Computed values

PBEsol ΔSCF on r²SCAN+rVV10 geometries run on amorphous Al2O3 surface at a coverage of 7.2 F atoms per nm², surface Al atom (bonded to F and 4 O, and to F of the adsorbate; 1.9 Å below the adsorbate-free surface's top heavy atom) beside intact adsorbed hexafluorobutadiene, surface coverage 0.90 nm⁻² (remark: its lab check passed, but had no case like this; one small patch, and a learned potential made the glass; the surface is metastable, as it has a lower form) finished: E_B(Al 2p3/2) − E_B(substrate Al 2p3/2) = 0.80 eV
r²SCAN ΔSCF on r²SCAN+rVV10 geometries run on AlN(0001) with 0.75 F per top-layer Al atom, surface Al atom (bonded to F and 3 N; 1.8 Å below the adsorbate-free surface's top heavy atom; Al-F 1.66 Å, Al-N 1.87 to 1.90 Å; one of 2 alike) beside intact adsorbed AlCl3, surface coverage 1.00 nm⁻² (remark: its lab check passed, but had no case like this; the slab has an unscreened polarization field; partly dissociated, with a bond stretched by over 18%; the slab's own field lowers the top's lines by roughly 0.55 eV against the substrate's; at best metastable, as a reacted form is lower; a bond of the surface opens) finished: E_B(Al 2p3/2) − E_B(substrate Al 2p3/2) = -0.48 eV, Al 2p3/2 CLS in the initial-state approximation, relative to the substrate peak = -0.88 eV